the gas-phase dissociation Au(CO)⁺ → Au⁺ + CO by ωB97M-V//ωB97X-D3(BJ) (remark: not checked against measurements; unsure, as CCSD(T) disagrees) → E_diss at 0 K 2.02 eV
surface reaction SiBrCl3(ads) → SiBrCl2(ads) + Cl(ads) on C49-TiSi2(021) with Si termination (lattice parameters a < c < b) by harmonic transition-state theory on rev-vdW-DF2 (remark: this method missed its lab check on barriers) → base-10 logarithm of the forward reaction rate constant in s⁻¹ at 200 °C 6.5, base-10 logarithm of the forward reaction rate constant in s⁻¹ at 300 °C 7.6, base-10 logarithm of the forward reaction rate constant in s⁻¹ at 400 °C 8.3, log10(k_rev/s⁻¹) at 300 °C, per site at unit coverages -3.1, base-10 logarithm of the reactive sticking coefficient at 300 °C -6.0
NiCl2(10-14) with one added NiCl2 unit, reaction Ni* + Cl* + Hacac(g) → Ni(acac)* + HCl(g) at the added Ni atom (originally bonded to 4 Cl), 1.44 nm² cell by HSE06-D3(BJ)//r2SCAN+rVV10 (remark: not checked against measurements) → reaction energy of the ligand uptake step -0.64 eV
freestanding ZrO2 membrane with (101) faces and 10 cation layers, derived from the tetragonal P42/nmc polymorph, 3.6 x 3.6 x 5.2 Å reference cell for hkl, uncovered surfaces by r2SCAN on r2SCAN+rVV10 geometries (remark: not checked against measurements) → surface formation energy (mean of both faces) 1.24 J/m², energy difference E − E_m (m: bulk monoclinic P21/c phase) 255.3 meV per cation, E(parent bulk) − E(monoclinic P21/c bulk) 79.8 meV per cation, size of the vacuum-level shift from one face to the other 0.00 eV
amorphous Al2O3 with 7.2 OH/nm², reaction O-H* + MoOF4 → O-MoOF3* + HF at a full inhibitor layer of aniline (bound by aniline + OH* → C6H6N* + H2O; 4.5 per nm²), 1.11 nm² of surface per supercell by optB88-vdW//r2SCAN+rVV10 (remark: not checked against measurements; includes a rearrangement of the surface; one patch of a glass that a learned potential made; other bonds change too; the slab has a lower form) → reaction energy including product desorption, relative to the separated reactants -0.17 eV
TS2 structure on the Ge–Sn cleavage pathway of Ge(OH)3-SnH3 (a molecular model of GeSn) reacting with HF in water, 3 further explicit waters, etchant at 1 mol/L, associative path; at this point: Ge-Sn breaks by B3LYP-D4/C-PCM (remark: the vibrations don't confirm a saddle) → germanium–tin separation along the bond to the leaving group 3.738 Å, absolute value of the imaginary frequency 21 cm⁻¹
AlCl3 adsorbed on Al-terminated θ-CuAl2(001) precovered with 15.7 Al per nm², slab area 1.46 × 10⁻¹⁴ cm² per cell by optB88-vdW//rev-vdW-DF2 (remark: the same calculation in rev-vdW-DF2 missed its lab check on clean surfaces) → energy of adsorption (negative = exothermic) -1.68 eV, change in adsorption energy relative to the clean surface (positive = weaker binding) 0.24 eV
Si-terminated C49 HfSi2(010) with a flat, clean surface, cleaved so that the top layer lies 2.10 Å above the next layer, (Hf), 1×1 cell by LAK + Boltzmann transport (remark: the same calculation in r2SCAN missed its lab check on pure metals) → diffuse scattering fraction 1 - p (0 for specular scattering) 0.049, current-direction-averaged slope of film resistivity versus inverse thickness per surface, thick-film limit 1.06 μΩ cm nm, (ρ − ρ_bulk)·d per surface of a thick film, current parallel to [001] 0.23 μΩ cm nm, (ρ − ρ_bulk)·d per surface of a thick film, current parallel to [100] 1.88 μΩ cm nm, drift-momentum loss fraction 1 − p on electron scattering, as calculated before relaxation (specular = 0) 0.038, (ρ_film − ρ_0)·t/2 for a thick film with two identical, totally diffuse surfaces 21.63 μΩ cm nm
F-terminated α-quartz SiO2(0001) (9.7 F/nm²), etch step (*O)2SiF2 + HF(g) + HF(g) → (*O)SiF3 + *OH + HF(g) (HF breaking the Si-O back bond, with a second HF as the proton's relay), simulation box with 1.44 nm² in-plane area by transition-state theory on HSE06-D3(BJ)//r2SCAN+rVV10 (remark: r2SCAN+rVV10 missed its lab check on barriers) → log10 of the rate constant in s⁻¹ for reaction from the adsorbed state at 25 °C -6.3, log10 of the rate constant in s⁻¹ for reaction from the adsorbed state at 250 °C 0.6, log10 of the rate constant in s⁻¹ for reaction from the adsorbed state at 600 °C 4.2
HfZrO4 [#7], V_Zr, spin-polarized, total moment 0 μB at charge state -2 and 1 μB at charge state -3, not the lowest-energy structure but a metastable one at charge state -2 by HSE06 hybrid DFT (remark: a lower electronic state was found; one charge is never the lowest (negative U); from an extrapolated curve; such values missed their lab check) → structural relaxation energy of the q = -3 state from the atomic positions of the q = -2 state 4.39 eV, Huang–Rhys factor S for relaxation in charge state -3 from the geometry of charge state -2 140
H-containing amorphous SiBCN (8 at.% H, simulated as Si28B24N54C8H10), one Ne atom, one cell's bottleneck, 6 Si/3 B/2 C/7 N ring, center 1.53 Å from nearest pristine-glass atom, min. contact 1.89 Å (Ne–H) by r2SCAN+rVV10 (remark: the glass is a bond-switching model) → jump distance 8.1 Å, Δr_max of the glass atoms (initial to final state of the jump) 0.0 Å, hopping barrier for that one jump from its shallower minimum, using coarser settings 0.52 eV, diffusion barrier of that individual hop from its more stable site, with coarser settings 0.53 eV
gas-phase dissociative electron attachment e⁻ + Si(NMe2)3(OEt) → Si(NMe2)3 + OEt⁻ by r2SCAN-D4//ωB97X-D3(BJ) (remark: not checked against measurements) → thermochemical reaction threshold ΔE(0 K) 3.28 eV